First-principles data

scalar-relativistic LDA predicts that the antimony–tantalum neutral-atom pair in isolation (head-on approach along the lowest potential curve found, at the stated c.m. energy) (remark: not checked against measurements) has an internuclear separation at closest approach for E = 300 eV of 0.985 angstrom, an internuclear separation at closest approach for E = 1000 eV of 0.739 angstrom and an internuclear separation at closest approach for E = 3000 eV of 0.545 angstrom.
scalar-relativistic Hartree-Fock gives the aluminum–gallium neutral-atom pair in isolation (head-on approach along the lowest potential curve found, at the stated c.m. energy) (remark: not checked against measurements) an internuclear separation at closest approach for E = 1000 eV of 0.462 angstrom and an internuclear separation at closest approach for E = 3000 eV of 0.3072 angstrom.
scalar-relativistic PBE0 predicts that an isolated pair of neutral F and Hg atoms (lowest electronic state found, head-on collision, by centre-of-mass energy) (remark: not checked against measurements) has an internuclear separation at closest approach for E = 1 eV of 1.637 angstrom, an internuclear separation at closest approach for E = 3 eV of 1.549 angstrom, an internuclear separation at closest approach for E = 10 eV of 1.391 angstrom, an internuclear separation at closest approach for E = 30 eV of 1.200 angstrom, an internuclear separation at closest approach for E = 100 eV of 0.956 angstrom and an internuclear separation at closest approach for E = 300 eV of 0.732 angstrom.
scalar-relativistic CCSD(T) predicts that the magnesium–xenon neutral-atom pair in isolation (head-on approach along the lowest potential curve found, at the stated c.m. energy) (remark: not checked against measurements) has an internuclear separation at closest approach for E = 1000 eV of 0.540 angstrom and an internuclear separation at closest approach for E = 3000 eV of 0.3608 angstrom.
scalar-relativistic Hartree-Fock predicts that the potassium–strontium neutral-atom pair in isolation (head-on approach along the lowest potential curve found, at the stated c.m. energy) (remark: not checked against measurements) has an internuclear separation at closest approach for E = 1 eV of 3.178 angstrom, an internuclear separation at closest approach for E = 3 eV of 2.466 angstrom, an internuclear separation at closest approach for E = 10 eV of 1.900 angstrom, an internuclear separation at closest approach for E = 30 eV of 1.502 angstrom, an internuclear separation at closest approach for E = 100 eV of 1.114 angstrom and an internuclear separation at closest approach for E = 300 eV of 0.822 angstrom.
scalar-relativistic LDA gives the chromium–silver neutral-atom pair in isolation (head-on approach along the lowest potential curve found, at the stated c.m. energy) (remark: not checked against measurements) an internuclear separation at closest approach for E = 1000 eV of 0.602 angstrom and an internuclear separation at closest approach for E = 3000 eV of 0.4207 angstrom.
scalar-relativistic PBE0 predicts that an isolated pair of neutral K and Ca atoms (lowest electronic state found, head-on collision, by centre-of-mass energy) (remark: not checked against measurements) has an internuclear separation at closest approach for E = 1000 eV of 0.4735 angstrom and an internuclear separation at closest approach for E = 3000 eV of 0.3079 angstrom.
scalar-relativistic MP2 predicts that the neon–iridium neutral-atom pair in isolation (head-on approach along the lowest potential curve found, at the stated c.m. energy) (remark: not checked against measurements; lacks spin-orbit coupling, which matters here) has an internuclear separation at closest approach for E = 3 eV of 1.771 angstrom, an internuclear separation at closest approach for E = 10 eV of 1.453 angstrom and an internuclear separation at closest approach for E = 30 eV of 1.216 angstrom.
scalar-relativistic MP2 gives the palladium–tin neutral-atom pair in isolation (head-on approach along the lowest potential curve found, at the stated c.m. energy) (remark: not checked against measurements) an internuclear separation at closest approach for E = 1 eV of 1.877 angstrom, an internuclear separation at closest approach for E = 3 eV of 1.810 angstrom, an internuclear separation at closest approach for E = 10 eV of 1.665 angstrom, an internuclear separation at closest approach for E = 30 eV of 1.473 angstrom, an internuclear separation at closest approach for E = 100 eV of 1.218 angstrom and an internuclear separation at closest approach for E = 300 eV of 0.965 angstrom.
scalar-relativistic MP2 predicts that an isolated pair of neutral B and Ta atoms (lowest electronic state found, head-on collision, by centre-of-mass energy) (remark: not checked against measurements; lacks spin-orbit coupling, which matters here) has an internuclear separation at closest approach for E = 30 eV of 1.049 angstrom, an internuclear separation at closest approach for E = 100 eV of 0.816 angstrom and an internuclear separation at closest approach for E = 300 eV of 0.610 angstrom.
scalar-relativistic CCSD(T) gives the chromium–tungsten neutral-atom pair in isolation (head-on approach along the lowest potential curve found, at the stated c.m. energy) (remark: not checked against measurements; lacks spin-orbit coupling, which matters here; less sure, as one determinant describes the pair poorly) an internuclear separation at closest approach for E = 1 eV of 1.547 angstrom, an internuclear separation at closest approach for E = 10 eV of 1.383 angstrom and an internuclear separation at closest approach for E = 30 eV of 1.236 angstrom.
scalar-relativistic r²SCAN gives the rhodium–xenon neutral-atom pair in isolation (head-on approach along the lowest potential curve found, at the stated c.m. energy) (remark: not checked against measurements) an internuclear separation at closest approach for E = 1 eV of 2.147 angstrom, an internuclear separation at closest approach for E = 3 eV of 1.985 angstrom, an internuclear separation at closest approach for E = 10 eV of 1.756 angstrom, an internuclear separation at closest approach for E = 30 eV of 1.507 angstrom, an internuclear separation at closest approach for E = 100 eV of 1.230 angstrom and an internuclear separation at closest approach for E = 300 eV of 0.981 angstrom.
scalar-relativistic CCSD(T) predicts that the lithium–xenon neutral-atom pair in isolation (head-on approach along the lowest potential curve found, at the stated c.m. energy) (remark: not checked against measurements) has an internuclear separation at closest approach for E = 1000 eV of 0.3427 angstrom and an internuclear separation at closest approach for E = 3000 eV of 0.208 angstrom.
scalar-relativistic LDA predicts that the hydrogen–titanium neutral-atom pair in isolation (head-on approach along the lowest potential curve found, at the stated c.m. energy) (remark: not checked against measurements) has an internuclear separation at closest approach for E = 1000 eV of 0.1411 angstrom and an internuclear separation at closest approach for E = 3000 eV of 0.0678 angstrom.
scalar-relativistic ωB97M-V predicts that an isolated pair of neutral Se and Hg atoms (lowest electronic state found, head-on collision, by centre-of-mass energy) (remark: not checked against measurements) has an internuclear separation at closest approach for E = 1000 eV of 0.697 angstrom and an internuclear separation at closest approach for E = 3000 eV of 0.511 angstrom.
scalar-relativistic PBE0 gives the potassium–ruthenium neutral-atom pair in isolation (head-on approach along the lowest potential curve found, at the stated c.m. energy) (remark: not checked against measurements) an internuclear separation at closest approach for E = 1 eV of 2.003 angstrom, an internuclear separation at closest approach for E = 3 eV of 1.765 angstrom, an internuclear separation at closest approach for E = 10 eV of 1.536 angstrom, an internuclear separation at closest approach for E = 30 eV of 1.303 angstrom, an internuclear separation at closest approach for E = 100 eV of 1.028 angstrom and an internuclear separation at closest approach for E = 300 eV of 0.803 angstrom.